First-principles data

Task: estimate the WC result for ordered Sc0.75Al0.25N in P-43m.
Answer: mixing energy relative to AlN and ScN in the F-43m structure 65.77 meV atom⁻¹

Q: What does WC give for ScAl3N4 in P-43m?
A: The mixing energy relative to AlN and ScN in the F-43m structure is 73.91 meV atom⁻¹.

Task: estimate the WC result for ordered Sc0.5Al0.5N in P-4m2.
Answer: mixing energy relative to AlN and ScN in the F-43m structure 93.48 meV atom⁻¹